DFT results

At the PET-OMat-S (machine-learned potential) level, the (100) face of monoclinic ordered Sc0.8Al0.2N (C2/m) (4.5 Å film) shows a γ_surf of 3.1 J m-2.